DFT results

When a (11-20)-oriented surface of Al2NP (space group R-3m) (4.7 Å film) is calculated with DFT-r2SCAN (remark: doubtful: it includes the strain energy of another functional's geometry), the surface energy is 1.1 J/m2.